| compound | symmetry | system | functional | remark | result |
|---|---|---|---|---|---|
| CoMo | R-3m | - | WC | not the ground state | DOS within ~0.2 eV of EF 1.189 states/eV per atom; average vF 4.300 10⁵ m/s; spin polarization ratio near the Fermi energy -2.71 %; highest spin moment of any atom 0.397 Bohr magnetons |
| Ag2AlCu2 | R3m | ε_[0001] = +1.2%, uniaxial | rSCAN | doubtful: the k-mesh, or the interpolation on it, may be too coarse | DOS within ~0.2 eV of EF 0.261 states/eV per atom |
| Cr2OSe | P-4m2 | - | GGA-PBE | not the ground state | DOS within ~0.2 eV of EF 0.324 states/eV per atom; average vF 2.052 10⁵ m/s; spin polarization ratio near the Fermi energy 44.38 %; highest spin moment of any atom 2.793 Bohr magnetons |
| C2N3Nb5 | R-3m | (0001) biaxial strain, ε = -1.2% | rSCAN | - | DOS within ~0.2 eV of EF 0.403 states/eV per atom |
| CoPdSi4 | P4/mmm | - | GGA-PBE | - | DOS within ~0.2 eV of EF 0.230 states/eV per atom |
| CCr2Fe2 | P4/mmm | [001] axis strained by +2%, remaining dimensions unchanged | rev-vdW-DF2 | doubtful: the average over energy may be far from the value at the Fermi level itself, and can even change the other way | DOS within ~0.2 eV of EF 0.921 states/eV per atom |
| TaW | Cmmm | (001) biaxial strain, ε = +2.4% | WC | - | DOS within ~0.2 eV of EF 0.706 states/eV per atom; average vF 6.716 10⁵ m/s |
| SrTi2HfO6 | R32 | at 6 GPa | BLYP | - | DOS within ~0.2 eV of EF 0.428 states/eV per atom; spin polarization ratio near the Fermi energy 39.80 %; highest spin moment of any atom 0.536 Bohr magnetons |